Calculated properties

| Crystal | Symmetry | Case | Theory | Remark | Result |
|---|---|---|---|---|---|
| Si | - | pair made of an interstitial N atom and an interstitial O atom (N$_\text{i}$–O$_\text{i}$), net spin 1 μB at charge 0 and 0 μB at charge -1 | DD-r²SCAN | one charge is never the lowest (negative U) | ΔQ in the one-dimensional configuration coordinate diagram (0/-1) 2.30 amu^½ Å; ΔR$_{max}$ between charge states 0 and -1 0.29 angstrom |
| Nb diffusion in bulk hcp Ru | - | - | RPBE | the same calculation in r2SCAN missed its lab check | E$_{m}$ of the Nb–vacancy complex on Ru sites 2.18 eV |
| extra hydrogen atom in an interstitial position near the (001) Si/SiO$_{2}$ boundary (atomistic model 2) | - | 0.1 Å into the Si from interface 1, bonded to 2 Si at charge +1, bonded to 1 Si at charge -1 | HISS | one site in one model; a metastable level in HSE06; includes a wider rearrangement of the stack; its rebonding leaves an atom further out short of a bond; the same calculation in HSE06 missed its lab check | thermodynamic charge-state transition energy (0/-1) from the top of the silicon valence band 0.99 eV |
| SiH3 adsorbed on Si-terminated IrSi(011) (axes b < a < c) precovered with 8.9 CH3 per nm² | - | 1.57 nm² cell | rev-vdW-DF2 | the layer has a lower arrangement that the search missed | net charge of the adsorbed species by Bader analysis 0.53 e; change in work function due to adsorption -0.04 eV; upper end of the adsorbate's harmonic vibrational spectrum 2233 cm⁻¹ |
| the reaction TiCpCl3* → TiCpCl2* + Cl* on Al-terminated γ-TiAl(110) precovered with 17.5 Al per nm² | - | 1.37 nm² cell | optB88-vdW//rev-vdW-DF2 | the same calculation in rev-vdW-DF2 missed its lab check on clean surfaces' barriers; it binds differently on the clean surface; the clean surface's value is doubtful | TS energy shift, covered minus clean surface, gas-referenced -0.36 eV |
| pristine am-Al$_{2}$O$_{3}$ surface | - | Cl atom (in Cl3Zr; bonded to Zr, and to Al of the surface) of reacted ZrCl4 (split into Cl3Zr (on Al and O) and Cl (on Al)), coverage 0.90 per nm² | PBEsol ΔSCF on r²SCAN+rVV10 geometries | its lab check passed, but had no case like this; one small patch, and a learned potential made the glass; other products may be lower | Cl 2p3/2 core-level binding energy (CLBE, from the surface's pre-adsorption vacuum level, aligned to one measured peak) 206.00 eV |
| clean cobalt (0001) surface | - | ordered monolayer of the alcohol C18H38O (R-OH → RO* + ½ H2, R = octadecyl), 4.76 molecules per nm², 1 per cell | r²SCAN+rVV10 on rev-vdW-DF2 geometries | not checked against measurements | per-molecule reaction energy ΔE$_{r}$ (from the uncoated surface and gaseous reactant, ΔE$_{r}$ < 0 favorable) -2.46 eV; work function of the bare surface 5.12 eV |
| ZnTe | F-43m | B on Zn's site, charge +1 | DFT-r2SCAN | - | B off-centering distance d$_{off}$ 0.00 angstrom |